Relaxed structures from a DFT study of the ligand transfer O* + BF3 → O-BF2* + F*, which hands F to a top Y atom (originally bonded to 5 O) on bare bixbyite Y2O3(111)

They can include metastable forms and reference structures, such as a clean host or a free molecule. Learned potentials proposed many of the starting structures, and made any amorphous part.

A slab (BF3O72Y48), relaxed in r2SCAN+rVV10 with the first 40 atoms held:
124
Lattice="14.9658 0 0 -7.4829 12.9608 0 0 0 22.5" pbc="T T F"
O -0.028 6.558 6
O -1.793 9.699 6
O 1.81 9.658 6
O 3.585 6.307 6.317
O -3.818 6.697 6.316
O 0.222 12.912 6.317
O 9.199 3.11 6.449
O 7.665 6.412 6.45
O 10.955 0.029 6.457
O 5.573 3.434 6.451
O 2.027 3.454 6.459
O 9.457 9.473 6.458
Y -0.003 8.639 6.75
Y 7.278 2.026 6.811
Y 9.565 5.29 6.811
Y 5.596 5.64 6.811
Y -1.866 5.791 6.893
Y 3.394 8.45 6.894
Y -1.538 11.675 6.894
Y 11.103 2.109 7.04
Y 3.754 2.286 7.041
Y 1.62 5.534 7.039
Y 7.582 8.562 7.041
Y -3.504 8.785 7.039
Y 1.873 11.597 7.039
Y 0.318 2.337 7.259
Y -5.621 11.512 7.259
Y 5.294 12.068 7.259
O 1.976 0.774 7.368
O 13.301 1.325 7.368
O 7.161 10.857 7.368
O 5.379 0.816 7.641
O 11.563 4.25 7.64
O 5.496 7.889 7.642
O -0.355 4.382 7.806
O 3.86 10.463 7.806
O -3.515 11.071 7.805
O -1.696 7.598 8.076
O 1.743 7.694 8.076
O -0.058 10.624 8.076
O 7.543 2.28 8.992
O 5.668 5.264 8.984
O 9.2 5.401 8.974
O 10.992 1.904 9.217
O 3.652 2.487 9.228
O 7.819 8.569 9.21
O -4.065 8.646 9.348
O 0.284 2.113 9.449
O 2.006 5.14 9.371
O -5.807 11.659 9.433
O 2.028 12.134 9.354
O 5.517 12.156 9.431
Y 2.137 0.883 9.834
Y 5.604 1.308 9.849
Y 11.016 4.162 9.8
Y 5.848 7.463 9.809
Y 7.171 10.671 9.824
Y 13.118 1.395 9.879
Y -0.006 4.326 10.022
Y 7.482 4.327 10.011
Y -3.761 10.795 10.004
Y 3.739 10.793 10.006
Y 9.098 1.173 10.228
Y 3.934 4.493 10.21
Y 1.82 7.276 10.225
Y 9.376 7.298 10.226
Y -2.153 7.753 10.192
Y 0.294 10.899 10.19
O -0.292 6.541 10.609
O 2.001 9.467 10.639
O -1.734 9.931 10.56
O -2.016 3.513 10.688
O 5.463 9.458 10.664
O -3.443 12.941 10.678
O 11.321 6.15 10.822
O 3.952 6.752 10.821
O 7.188 0.027 10.892
O 5.789 3.227 11.126
O 9.282 3.401 11.063
O 7.4 6.355 11.06
O 13.142 0.939 12.011
O 1.695 1.054 11.96
O 7.541 10.993 11.952
O 0.35 4.265 12.238
O -3.995 10.554 12.224
O 3.697 11.175 12.163
O 9.431 0.892 12.387
O 3.391 4.408 12.406
O 9.576 7.834 12.394
O 0.212 10.599 12.514
O 1.65 7.368 12.714
O -2.01 7.855 12.662
Y -1.921 10.066 12.746
Y -0.322 6.319 12.787
Y 2.218 9.689 12.887
Y -1.64 3.091 12.996
Y 11.205 6.366 12.993
Y 3.812 6.613 12.995
Y 5.626 10.025 12.972
Y -3.956 12.827 12.993
Y 9.014 9.948 13.147
Y 0.155 12.696 13.115
Y 1.827 2.844 13.152
Y 9.463 3.03 13.204
Y 5.248 3.469 13.212
Y 7.674 6.639 13.224
Y 14.934 0.005 13.279
Y 11.46 0.11 13.287
O -2.045 5.184 13.564
O 9.371 5.212 13.602
O 5.724 5.583 13.593
O 4.022 8.661 13.569
O -1.908 12.143 13.556
O 3.805 1.964 13.733
O 7.263 8.704 13.717
O 11.366 2.35 13.767
O 0.008 2.081 14.039
O 7.287 2.211 13.962
O -5.686 11.928 14.022
O 5.673 11.93 14.057
F 1.987 11.754 14.216
B 6.885 1.874 15.185
F 7.31 0.74 15.762
F 6.04 2.637 15.885
